oxidative addition reaction RhCl(CO) + PH3 → RhH(PH2)Cl(CO) in the gas phase by ωB97X-D3(BJ) => Hirshfeld charge on the Rh in the first reactant 0.40 e, P-H distance (reacting bond in the second reactant) 1.42 Å, P-H Mayer bond order (reacting bond in the second reactant) 0.98, Hirshfeld charge on the P in the second reactant 0.02 e
gas-phase oxidative insertion of Rh(Me-amd)(CO)2 into HI to form RhH(Me-amd)I(CO)2, Me-amd: N,N'-dimethylacetamidinate by ωB97X-D3(BJ) => Hirshfeld charge on the Rh in the first reactant 0.22 e, I-H distance (reacting bond in the second reactant) 1.61 Å, I-H Mayer bond order (reacting bond in the second reactant) 0.99, Hirshfeld charge on the I in the second reactant -0.06 e
the gas-phase oxidative addition Rh(CH2CHCH2)(CO)2 + CH3OH → RhH(CH2CHCH2)(CH3O)(CO)2 by ωB97X-D3(BJ) => Hirshfeld charge on the Rh in the first reactant 0.16 e, O-H distance (reacting bond in the second reactant) 0.96 Å, O-H Mayer bond order (reacting bond in the second reactant) 0.98, Hirshfeld charge on the O in the second reactant -0.26 e